## MgPbSn4Se3S3 [No. 10]
AM05 results
remark: doubtful: it includes the strain energy of another functional's geometry
alloy formation enthalpy from the P2/m parent compounds MgPbSn4Se6 and MgPbSn4S6: 9.175 meV atom⁻¹